Computed values

With r2SCAN, we obtain for a pair made of scandium replacing silicon and interstitial fluorine in 4H-SiC (4H polytype, charge +1, Cs symmetry, atom: the defect's F, with 1 C and 1 Sc as neighbours) an ωE (stiffest axis, all other atoms clamped) of 778 cm^-1, a single-atom vibrational frequency along the axis of intermediate stiffness with all other atoms frozen of 247 cm^-1 and an Einstein wavenumber along the softest principal axis (all other atoms fixed) of 161 cm^-1.

Calculations on a pair made of carbon replacing oxygen and tungsten replacing hafnium in ordered Hf0.5Zr0.5O2 (space group Pc, #7) (polar orthorhombic phase, Hf and Zr in alternate (001) planes, charge 0, at a 3-fold site of O, C1 symmetry, atom: the defect's C, with 1 W, 1 Hf, 1 Zr and 4 O as neighbours) with r2SCAN yield an ωE (stiffest axis, all other atoms clamped) of 1043 cm^-1, a single-atom vibrational frequency along the axis of intermediate stiffness with all other atoms frozen of 513 cm^-1 and an Einstein wavenumber along the softest principal axis (all other atoms fixed) of 398 cm^-1.

With r2SCAN, we obtain for Si on Hf's site next to Ti on Hf's site in HfO2 (space group Pca21) (charge -1, C1 symmetry, atom: the defect's Si, with 6 O as neighbours) an ωE (stiffest axis, all other atoms clamped) of 516 cm^-1, a single-atom vibrational frequency along the axis of intermediate stiffness with all other atoms frozen of 413 cm^-1, an Einstein wavenumber along the softest principal axis (all other atoms fixed) of 385 cm^-1 and an Einstein wavenumber ν̃_E in the stiffest direction with the remaining atoms held fixed (supercell of 96 sites, one k-point) of 522 cm^-1.

Calculations on Na on Zn's site next to a vacancy of O in wurtzite ZnO (space group P63mc) (charge -1, Cs symmetry, atom: the defect's Na, with 3 O as neighbours) with r2SCAN yield an ωE (stiffest axis, all other atoms clamped) of 296 cm^-1, a single-atom vibrational frequency along the axis of intermediate stiffness with all other atoms frozen of 279 cm^-1 and an Einstein wavenumber along the softest principal axis (all other atoms fixed) of 209 cm^-1.

Calculations on a pair made of scandium replacing aluminum and a nitrogen interstitial in AlN (charge 0, Cs symmetry, atom: the defect's N, with 1 N, 2 Al and 1 Sc as neighbours) with r2SCAN yield an ωE (stiffest axis, all other atoms clamped) of 1001 cm^-1, a single-atom vibrational frequency along the axis of intermediate stiffness with all other atoms frozen of 545 cm^-1 and an Einstein wavenumber along the softest principal axis (all other atoms fixed) of 440 cm^-1.

Calculations on Al on Ge's site next to Si on Ge's site in rutile GeO2 (space group P42/mnm) (charge -1, C2v symmetry, atom: the defect's Si, with 6 O as neighbours) with r2SCAN yield an ωE (stiffest axis, all other atoms clamped) of 569 cm^-1, a single-atom vibrational frequency along the axis of intermediate stiffness with all other atoms frozen of 501 cm^-1 and an Einstein wavenumber along the softest principal axis (all other atoms fixed) of 407 cm^-1.

Calculations on a pair made of yttrium replacing calcium and interstitial hydrogen in cubic CaF2 (charge 0, C4v symmetry, atom: the defect's H, with 1 Y, 8 F and 3 Ca as neighbours) with r2SCAN yield an ωE (stiffest axis, all other atoms clamped) of 1058 cm^-1, a single-atom vibrational frequency along the axis of intermediate stiffness with all other atoms frozen of 997 cm^-1 and an Einstein wavenumber along the softest principal axis (all other atoms fixed) of 986 cm^-1.

Calculations on S on As's site next to Zn on Ga's site in zinc-blende GaAs (space group F-43m) (charge 0, C3v symmetry, atom: the defect's S, with 3 Ga and 1 Zn as neighbours) with r2SCAN yield an ωE (stiffest axis, all other atoms clamped) of 250 cm^-1, a single-atom vibrational frequency along the axis of intermediate stiffness with all other atoms frozen of 250 cm^-1, an Einstein wavenumber along the softest principal axis (all other atoms fixed) of 231 cm^-1 and an Einstein wavenumber ν̃_E in the stiffest direction with the remaining atoms held fixed (supercell of 64 sites, one k-point) of 249 cm^-1.

Calculations on a pair made of sulfur replacing oxygen and an oxygen interstitial in β-Ga2O3 (charge 0, at a 3-fold site of O, Cs symmetry, atom: the defect's S, with 1 O and 3 Ga as neighbours) with r2SCAN yield an ωE (stiffest axis, all other atoms clamped) of 604 cm^-1, a single-atom vibrational frequency along the axis of intermediate stiffness with all other atoms frozen of 421 cm^-1 and an Einstein wavenumber along the softest principal axis (all other atoms fixed) of 324 cm^-1.

Calculations on a pair made of nitrogen replacing oxygen and a vacancy on the yttrium sublattice in cubic Y2O3 (space group Ia-3, #206) (charge 0, C1 symmetry, atom: the defect's N, with 1 O and 2 Y as neighbours) with r2SCAN yield an ωE (stiffest axis, all other atoms clamped) of 1064 cm^-1, a single-atom vibrational frequency along the axis of intermediate stiffness with all other atoms frozen of 209 cm^-1 and an Einstein wavenumber along the softest principal axis (all other atoms fixed) of 176 cm^-1.